Crystal & Symmetry & Case & Functional & Remark & Result \\
\hline
Sc$_4$GeSe$_3$ & Cmmm & - & PET-OMat-S (machine-learned potential) & - & average volume per atom 20.8 A^3/atom \\
Mn$_4$P$_3$ & C2/m & - & r²SCAN & doubtful & average volume per atom 13.1 A^3/atom \\
La$_4$Pd$_3$Rh & P$\bar{1}$ & +2% biaxial strain in the (001) plane, other dimensions held & HSE & - & density of states N(E) averaged over approximately E$_F$ ± 0.4 eV 0.583 states/eV per atom; strain-induced change in total energy 9.451 meV per atom; average of the two in-plane principal stresses (tension taken as positive) 2.829 GPa \\
Sc2Ni4SiGeC2 & Amm2 & - & r2SCAN+rVV10 & - & average volume per atom 12.4 A^3/atom \\